Q: What does DFT-r2SCAN give for an O vacancy with 2 N in place of 2 O beside it near the interface of amorphous SiO2 on amorphous InGaZnO4 (0.8 Å into the amorphous InGaZnO4 from interface 1) (remark: one site in one model; a metastable level in HSE06; involves a charge at which two N have bonded as N2 or its anion; includes a wider rearrangement of the stack; an unsure charge correction; the same calculation in HSE06 missed its lab check)?
A: The transition level above valence band of amorphous InGaZnO4 (+6/+5) is 1.01 eV and the transition level above valence band of amorphous InGaZnO4 (+3/+2) is 1.19 eV.